DFT results

With optB88-vdW, we obtain for Cd4SSe2Te [R3m] (remark: doubtful: it includes the strain energy of another functional's geometry) an enthalpy of formation of -0.50 eV atom⁻¹.